Tl knocked out of InSb at +1% strain by VASP (LDA) -> displacement threshold 5.96 eV, least electron energy that displaces 399 keV, barrier against return 0.560 eV, pair's relaxation volume -18.6 Å³